DFT results

monoclinic ZrO2 (P21/c), Sr on Zr's site next to interstitial H, charge -1, C1 symmetry by RPBE at r²SCAN's lattice (remark: the structure may be metastable in r2SCAN) -> bond length H-O (at the defect) 0.990 Å, distance H···O (to the nearest acceptor that the defect's H faces) 1.761 Å